Calculated properties

Task: estimate the PBEsol result for Na2YBiO4 [P2/m, monoclinic].
Answer: lowest Γ-point phonon frequency excluding acoustic modes (imaginary reported as negative) 69.56 cm⁻¹, average ε∞ 4.534 and static refractive index n(0) averaged over directions 2.129

Q: What does PBEsol give for Cu3Au-type VPt3 (+2% uniaxial strain along [111])?
A: The lowest Γ-point phonon frequency excluding acoustic modes (imaginary reported as negative) is 105.7 cm⁻¹.